Calculated properties

[DFT-r2SCAN] indium phosphide (InP) [F-43m, No. 216], ordered substitutional alloy with S occupying 1/8 of the P sites, neutral In8P7S supercell, space group F-43m (remark: good to about 1 Å³): volume change per S atom (from the pure host) = 7.5 Å³
[DFT-r2SCAN] Ge, Bi_Ge-In_Ge, charge-state-specific ground-state geometry: lowest principal value of the elastic dipole (positive if it expands the crystal) (charge 0) = 11.4 eV, middle principal value of the elastic dipole (positive if it expands the crystal) (charge 0) = 12.6 eV, highest principal value of the elastic dipole (positive if it expands the crystal) (charge 0) = 12.6 eV
[rev-vdW-DF2] α-cristobalite SiO2(101) with 4.9 single silanols per nm², band of the O-H stretch of hydrogen-bonded OH bonded to Si (one mode per cell) at the reacting site after the step O-Mo(NMe2)3* → O-MoH(NMe2)2* + MeN=CH2 (earlier: Mo(NMe2)4 binds at O-H and loses NMe2 as HNMe2), 1.6 nm² cell (remark: not checked against measurements; the product may have lower forms): infrared intensity (per cell, field normal to the surface) = 240 km/mol
[DFT-r2SCAN] indium gallium oxide (amorphous, 1 In per 2 Ga), Ga atom (bonded to 5 O at 1.89 to 2.05 Å), sample 7, generated by quenching, no defect introduced (remark: such values missed their lab check; a learned potential made the glass): quadrupole coupling C_Q of ⁷¹Ga = 11.3 MHz, field-gradient asymmetry η = 0.73
[DFT-r2SCAN] amorphous In-Ga oxide (In:Ga = 1:1), O atom (bonded to 2 In and 1 Ga; 2.87 Å from the defect) at an O vacancy holding two H (charge +2; as one H on metal and a hydroxyl; the missing O was bonded to 3 Ga; nearest metals Ga at 1.9 Å, Ga at 2.0 Å, Ga at 2.4 Å, In at 3.3 Å and Ga at 3.3 Å) (remark: not checked against measurements; a learned potential made the glass; without the cell's charged background, about 0.2 eV higher per unit of positive charge; with the core hole its sign may differ): initial-state O 1s binding-energy shift (relative to its element's mean in the defect-free film) = 0.20 eV, initial-state O 1s binding-energy shift (relative to the same atom without the defect) = 0.27 eV
[ωB97M-V/SMD//B3LYP-D4] the aqueous cleavage of the Si-N bond of Si(NHSiH3)F2-NHSiH3 (a cluster model of silicon nitride) by water (helped by NH3), 3 further explicit waters, etchant at 1 mol/L, associative path (remark: this method missed its lab check): electronic energy of the reactant complex relative to the separated reactants = -31.5 kJ/mol, electronic energy of the first transition state relative to the separated reactants (Si-O forms and H transfer) = -24.9 kJ/mol, electronic energy of the first intermediate relative to the separated reactants (adduct) = -97.0 kJ/mol, electronic energy of the second transition state relative to the separated reactants (H transfer) = -53.5 kJ/mol, electronic energy of the second intermediate relative to the separated reactants (adduct) = -72.3 kJ/mol, electronic energy of the third transition state relative to the separated reactants (H transfer) = -53.4 kJ/mol
[one-shot HSE06 on r2SCAN+rVV10 orbitals and geometries] a free-standing (201) film of 12 cation layers cut from antipolar orthorhombic (Pbca) ZrO2, indexed on a 10.1 × 5.3 × 5.1 Å cell, bare (remark: this method missed its lab check; the k-mesh can miss a band edge): ionisation energy (from the bulk band edge, mean of both faces) = 7.06 eV
[DFT-r2SCAN] amorphous In-Ga-Zn-O (In:Ga:Zn = 5:1:3), In atom (with a share of the trapped electrons; neighbours O at 2.07, 2.10, 2.26 and 2.29 Å; nearest metal In at 2.83 Å; 1.98 Å from the defect) at an O vacancy holding one H (charge -1; as H on metal; the missing O was bonded to 2 In and 2 Zn; nearest metals In at 1.7 Å, In at 2.0 Å, Zn at 2.3 Å, Zn at 2.9 Å and Ga at 3.6 Å) (remark: not checked against measurements; a learned potential made the glass; it may ionize in a larger cell; metals trap two of the electrons, and in HSE06 such forms are almost never as stable as charge +1; without the cell's charged background, about 0.2 eV higher per unit of positive charge; with the core hole its sign may differ): initial-state In 1s binding-energy shift (relative to its element's mean in the defect-free film) = 0.03 eV, initial-state In 1s binding-energy shift (relative to the same atom without the defect) = 0.36 eV
[DFT-r2SCAN] cubic Sc2O3, Al_Sc-H_i, charge +1, C1 symmetry, local vibrational mode: the 3rd highest of 3, a bend or wag of H across its bond to O: share of the mode's kinetic energy (on the defect's H) = 0.91, share of the mode's kinetic energy (on an O 0.99 Å from the defect's H) = 0.03, angle of the motion from a ⟨110⟩ direction (for the defect's H) = 8 degrees
[DFT-r2SCAN] interstitial O in amorphous In-Ga oxide (In:Ga = 2:1) (remark: a learned potential made the glass; not checked against measurements; it may sooner change its charge at some sites; a lower hop is often missed): standard deviation over sites of the lowest single-hop barrier (charge -2, the spare oxide ion moves on) = 0.24 eV
[HSE06-D3(BJ)//r2SCAN+rVV10 with a ωB97M-V cluster correction] Si0.5Ge0.5(100)-(2×1), with one H on each dimer atom, etch step (*Ge)(*Si)(*SiH)GeH + H(g) → (*Ge)(*SiH)GeH2 + *Si• (H• breaking the Ge-Si back bond, from the Ge side), at a site with one Ge that starts bonded to H at 1.54, Si at 2.40, Si at 2.46 and Ge at 2.44 Å, whose 2.40 Å bond breaks, 1.22 nm² cell (remark: not checked against measurements; one random arrangement of the alloy): reaction energy (from the separated reactants to the product) = -0.85 eV
[HSE06 ΔSCF on r2SCAN+rVV10 geometries] wurtzite (B4) ZnO with a bare (10-10) surface, surface Zn atom (bonded to 3 O, and to O of the adsorbate; level with the adsorbate-free surface's top heavy atom; Zn-O 1.93 to 2.07 Å, Zn-adsorbate O 1.94 Å) beside reacted HCOOH (split into CHO2 (on Zn) and H (on O)), adsorption density 0.75 nm⁻² (remark: its calibration, in a metal, may not carry over; other products may be lower): core-level Zn 2p3/2 binding energy (from the vacuum level of the adsorbate-free surface, calibrated to one measured line) = 1026.84 eV
[harmonic transition-state theory on optB88-vdW//rev-vdW-DF2] reaction Co(iPr-amd)2* → Co(CH3CH(CH2)NC(CH3)NCH(CH3)CH3)(iPr-amd)* + H* on Co/Si-terminated CoSi(100) precovered with 2.6 CH3 per nm², 1.56 nm² cell, iPr-amd: N,N'-diisopropylacetamidinate (remark: the same calculation in rev-vdW-DF2 missed its lab check on clean surfaces' barriers; a bond is so stretched that an adsorbate may be little more than its pieces; may be too fast, as any rise to the separated fragments isn't counted): log10 of the forward rate constant in s⁻¹ (200 °C) = 1.2, log10 of the forward rate constant in s⁻¹ (300 °C) = 3.3, log10 of the forward rate constant in s⁻¹ (400 °C) = 4.8
[r2SCAN molecular dynamics] amorphous InGaZnO4 after 0.9 per nm² O-to-2 F replacements on the bare surface, recoil ejection of F from the surface, kick along the outward normal to the F atom, which has 1 F-In and 1 F-Ga bonds to the surface and is outermost, 1.16 nm² cell at 0 K, one trajectory after a recoil of 6.613 eV (remark: a learned potential made the glass): kinetic energy of the F along the normal (at 6.74 fs) = 5.64 eV, kinetic energy of the F along the normal (at 14.35 fs) = 4.07 eV, kinetic energy of the F along the normal (at 21.78 fs) = 2.97 eV, kinetic energy of the F along the normal (at 32.32 fs) = 2.04 eV, kinetic energy of the F along the normal (at 44.68 fs) = 1.52 eV, kinetic energy of the F along the normal (at 58.57 fs) = 1.22 eV
[PBE0-D3(BJ)/SMD//B3LYP-D4 with no outer waters] formation of [Rh(CH3N5)(OH)(H2O)4]²⁺ from [Rh(H2O)6]³⁺ and CH2N5⁻ in aqueous solution with release of H2O, ligand, in any protonation state: 5-aminotetrazolate (remark: the same calculation in ωB97M-V/SMD missed its lab check; the method's mean absolute error on like measurements is 10.0 log units): log10 of the binding constant at 25 °C = 24.4
[DFT-r2SCAN] an O vacancy in amorphous Al-Sn-Zn oxide (Al:Sn:Zn = 1:2:4) (remark: a learned potential made the glass; not checked against measurements): standard deviation over sites of the lowest single-hop barrier (charge +2, the vacancy moves) = 0.38 eV
[HSE06 on r2SCAN geometries] amorphous Ga-Zn oxide (Ga:Zn = 2:1), Ga atom (bonded to 4 O; 2.76 Å from the defect) at interstitial H (charge -1; as H on metal; nearest metals Ga at 1.5 Å, Ga at 2.5 Å, Ga at 2.8 Å, Ga at 3.0 Å and Ga at 3.1 Å) (remark: such values missed their lab check; a learned potential made the glass; usually not the lowest form at this charge): quadrupole coupling C_Q of ⁷¹Ga = 18.1 MHz
[TASK] O interstitial near the amorphous Al2O3/bixbyite In2O3(001) interface, 0.0 Å into the amorphous Al2O3 from interface 2, bonded to 1 Al + 1 In + 1 O at charge +2, bonded to 4 In at charge -2 (remark: one site in one model; a metastable level in HSE06; the defect moves or rebonds away from this site; its depth differs with its charge; the same calculation in HSE06 missed its lab check): transition level above valence band of bixbyite In2O3 (0/-1) = 1.97 eV, transition level above valence band of bixbyite In2O3 (-1/-2) = 1.70 eV
[ωB97X-D3(BJ)] transition state of the gas-phase abstraction Cu(dmap)2 + CH3 → Cu(CH3N(CH3)CHCH(CH3)O)(dmap) + CH4, singlet path; dmap: 1-dimethylamino-2-propoxide: C-H distance (breaking bond) = 1.72 Å, C-H Mayer bond order (breaking bond) = 0.25, C-H distance (forming bond) = 2.25 Å, C-H Mayer bond order (forming bond) = 0.08
[DFT-r2SCAN] interstitially incorporated Na in amorphous Sc2O3, total charge +1, EF halfway between the band edges, sample mean over cells with the metal at each cell's lowest-energy site (remark: not checked against measurements; a learned potential made the glass): solution energy (against bulk Na) = -1.08 eV, solution energy (against a free Na atom) = -2.16 eV
[r2SCAN+rVV10] Si46N32C26H28 model of a-SiCN:H at 21 at% H, reaction Si-H + HCl → Si-Cl + H2 of one molecule with one Si-H bond, scissile bond 1.49 Å, one site picked for a low-lying TS, Si reaction center bound to 1 H and 3 C, departing H bound to 1 Si (remark: not checked against measurements; the glass is a bond-switching model; this glass's gap and easiest reactions may be those of defects): energy of the molecule beside the bond before it reacts (relative to the free gas and the empty glass) = -0.25 eV
[DFT-r2SCAN] c-BAs, Ge_i, at the global minimum of its migration energy profile (remark: not checked against measurements): lowest principal value of the elastic dipole (positive if it expands the crystal) (charge 0) = 18.1 eV, middle principal value of the elastic dipole (positive if it expands the crystal) (charge 0) = 22.9 eV, highest principal value of the elastic dipole (positive if it expands the crystal) (charge 0) = 41.4 eV
[CCSD(T)//ωB97X-D3(BJ)] gas-phase proton-transfer reaction TaH2I3 + H2 → TaH3I2 + HI (remark: the same calculation in ωB97M-V missed its lab check on transition metals' reaction enthalpies): reaction enthalpy at 298 K = 143.7 kJ/mol
[DFT-r2SCAN] gallium phosphide (GaP), N_P-Zn_Ga, charge -1, atom: Ga with 1 N at 2.01 Å and 3 P at 2.40 to 2.41 Å, 2.0 Å from the defect: Bader charge of Ga (ground state) = 0.99 e, change in the Bader charge of Ga (from the perfect crystal) = 0.19 e